Simulation summary

silicon (Si), Sb_Si–N_i complex, in its lowest form at each charge
functional: DD-r2SCAN
Ω_rel at q = 0: 18.9 Å3
biaxial strain coefficient of the defect formation energy ((001) plane, tensile positive), lowest value over all orientations, charge state 0: -176 meV/%
(dE_f/dε_∥)_max over orientations, (001) biaxial strain, tension positive, q = 0: -91 meV/%
strain derivative of the defect formation energy for uniaxial stress along [110] (tensile strain positive), charge state 0, minimum over defect orientations: -122 meV/%
strain derivative of the defect formation energy for uniaxial stress along [110] (tensile strain positive), charge state 0, maximum over defect orientations: -17 meV/%

monoclinic hafnium oxide, Ca_Hf–Cu_i complex, in its lowest form at each charge
functional: r2SCAN
remark: not checked against measurements
Ω_rel at q = 0: 13.0 Å3